Calculated properties

the bond-breaking step MoCl5* → MoCl4* + Cl* on aluminum-precovered molybdenum (321), 5.4 Al nm⁻² (A = 1.11 nm²) was studied in harmonic transition-state theory on r2SCAN+rVV10//rev-vdW-DF2 (remark: the same calculation in rev-vdW-DF2 missed its lab check on clean surfaces' barriers; may be too fast, as any rise to the separated fragments isn't counted), where its log10 of the reactive sticking probability at 300 °C equals 0.0. Within harmonic transition-state theory on optB88-vdW//rev-vdW-DF2, the bond-breaking step CH3CH2I* → C2H5* + I* on chlorine-precovered rhodium (111), 6.0 Cl nm⁻² (A = 1.01 nm²) (remark: the same calculation in rev-vdW-DF2 missed its lab check on clean surfaces' barriers; any barrier to entering the layer is left out) is found to have a log10 of the reactive sticking coefficient at 300 °C, neglecting site blocking by the layer of -2.5. Within harmonic transition-state theory on rev-vdW-DF2, the reaction Al(CH3CH(CH2)CH3)3* → Al(CH3CH(CH2)CH3)2* + CH3CH(CH2)CH3* on Al/Ni-terminated NiAl(110) precovered with 1.2 iPr-amd per nm² (1.64 nm² cell, iPr-amd: N,N'-diisopropylacetamidinate) (remark: this method missed its lab check on clean surfaces' barriers; getting through the layer probably has a higher barrier; may be too fast, as any rise to the separated fragments isn't counted) is found to have a log10 of the reactive sticking coefficient at 300 °C, neglecting site blocking by the layer of -6.7. Within harmonic transition-state theory on rev-vdW-DF2, HCOOH* dissociating to HCO* + OH* on Ir(111) carrying 1.2 preadsorbed (EtCp) per square nanometre (A = 1.61 nm²) (remark: this method missed its lab check on clean surfaces' barriers; any barrier to entering the layer is left out) is found to have a log10 of the reactive sticking coefficient at 300 °C, neglecting site blocking by the layer of -1.8. the reaction Ru(acac)2(CO)2* → Ru(acac)2(CO)* + CO* on Ru(0001) precovered with 5.0 CH3 per nm² (1.59 nm² cell, acac: acetylacetonate) was studied in harmonic transition-state theory on rev-vdW-DF2 (remark: this method missed its lab check on clean surfaces' barriers; any barrier to entering the layer is left out; may be too fast, as any rise to the separated fragments isn't counted), where its log10 of the reactive sticking coefficient at 300 °C, neglecting site blocking by the layer equals 0.0. Within harmonic transition-state theory on RPBE//rev-vdW-DF2, the reaction AlCl3* → AlCl2* + Cl* on Al-terminated RuAl(100) precovered with 2.5 Me-amd per nm² (1.61 nm² cell, Me-amd: N,N'-dimethylacetamidinate) (remark: the barrier may be too high, as the path starts above the reactants' lowest state; the saddle has no imaginary mode on a rigid slab; may be too fast, as any rise to the separated fragments isn't counted) is found to have a log10 of the reactive sticking coefficient at 300 °C, neglecting site blocking by the layer of -6.6. the transfer of one hydrogen atom from SiH2Cl2* to the surface, leaving SiHCl2*, on NiSi(111) (Ni/Si-terminated, 8.6 preadsorbed CO/nm²) (A = 1.16 nm²) was studied in harmonic transition-state theory on optB88-vdW//rev-vdW-DF2 (remark: the same calculation in rev-vdW-DF2 missed its lab check on clean surfaces' barriers; the barrier may be too high, as the path starts above the reactants' lowest state), where its log10 of the reactive sticking coefficient at 300 °C, neglecting site blocking by the layer equals -13.0. WO2Cl2* → WOCl2* + O* on Si-terminated tetragonal WSi2(112) with 12.1 O/nm² preadsorbed (A = 1.24 nm²) was studied in harmonic transition-state theory on optB88-vdW//rev-vdW-DF2 (remark: the same calculation in rev-vdW-DF2 missed its lab check on clean surfaces' barriers; the barrier may be far too high, as the path may not begin at the reactant's lowest pose; the surface itself rearranges; the layer rearranges into a higher form than its reference, and a lower one may exist; may include a further rebuilding of the surface; only an estimate, as no saddle converged; may be too fast, as any rise to the separated fragments isn't counted), where its log10 of the reactive sticking coefficient at 300 °C, neglecting site blocking by the layer equals 0.0. Within harmonic transition-state theory on r2SCAN+rVV10//rev-vdW-DF2, the reaction SiH2Cl2* → SiHCl2* + H* on Si-terminated CoSi2(111) precovered with 2.7 Me-amd per nm² (1.49 nm² cell, Me-amd: N,N'-dimethylacetamidinate) (remark: the same calculation in rev-vdW-DF2 missed its lab check on clean surfaces' barriers; the layer has a lower arrangement that the search missed; any barrier to entering the layer is left out) is found to have a log10 of the reactive sticking coefficient at 300 °C, neglecting site blocking by the layer of -0.5. SiH3Cl* → SiH3* + Cl* on Si-terminated NiSi2(111) with 15.6 Si/nm² preadsorbed (A = 1.15 nm²) was studied in harmonic transition-state theory on RPBE//rev-vdW-DF2, where its log10 of the reactive sticking probability at 300 °C equals -12.3. Within harmonic transition-state theory on RPBE//rev-vdW-DF2, the reaction Ti(CH3)2Cp2* → Ti(CH3)2(Cp)* + (Cp)* on Si-terminated C54-TiSi2(111) precovered with 7.7 CH3 per nm² (A = 1.82 nm²) (remark: the surface itself rearranges; only an estimate, as no saddle converged; may be too fast, as any rise to the separated fragments isn't counted) is found to have a log10 of the reactive sticking coefficient at 300 °C, neglecting site blocking by the layer of -32.3. the reaction SiH2I2* → SiH2I* + I* on Co/Si-terminated CoSi(100) precovered with 20.5 Co per nm² (1.17 nm² cell) was studied in harmonic transition-state theory on RPBE//rev-vdW-DF2 (remark: further bonds break past the saddle), where its log10 of the reactive sticking probability at 300 °C equals -4.7. Within harmonic transition-state theory on r2SCAN+rVV10//rev-vdW-DF2, the reaction Cu(P(CH3)3)(Cp)* → Cu(cyclo[CCHCHCHCH])(P(CH3)3)* + H* on Al-terminated θ-CuAl2(001) precovered with 3.3 (Cp) per nm² (A = 1.83 nm²) (remark: the same calculation in rev-vdW-DF2 missed its lab check on clean surfaces' barriers; the surface itself rearranges; the layer rearranges into a higher form than its reference, and a lower one may exist; the search may have missed a lower arrangement of the layer; any barrier to entering the layer is left out; may be too fast, as any rise to the separated fragments isn't counted) is found to have a log10 of the reactive sticking coefficient at 300 °C, neglecting site blocking by the layer of -7.8. SiH3Cl* → SiH2Cl* + H* over Si-terminated tetragonal MoSi2(112) in the presence of 4.0 PF3 per nm² (A = 1.24 nm²) was studied in harmonic transition-state theory on rev-vdW-DF2 (remark: this method missed its lab check on clean surfaces' barriers; the layer has a lower arrangement that the search missed; the search may have missed a lower arrangement of the layer), where its log10 of the reactive sticking coefficient at 300 °C, neglecting site blocking by the layer equals -4.6. NbF5* → NbF4* + F* on Si-terminated NbSi2(10-12) with 13.7 Si/nm² preadsorbed (A = 1.53 nm²) was studied in harmonic transition-state theory on r2SCAN+rVV10//rev-vdW-DF2 (remark: the same calculation in rev-vdW-DF2 missed its lab check on clean surfaces' barriers; the layer has a lower arrangement that the search missed; may be too fast, as any rise to the separated fragments isn't counted), where its log10 of the reactive sticking probability at 300 °C equals 0.0.